Q: What does r2SCAN give for Hf2FeAl3 (space group P4332)?
A: The ΔH_f is -0.48 eV atom⁻¹.

Task: estimate the r2SCAN result for Co3GaGe3 (space group No. 22).
Answer: ΔH_f -0.04 eV atom⁻¹